DFT results

compound & symmetry & method & compression modulus [GPa] \\
\hline
LaPtAu & Ima2, No. 46 & r2SCAN+rVV10 & 104 \\
Ca2Ag2Pb & Immm & r2SCAN & 47 \\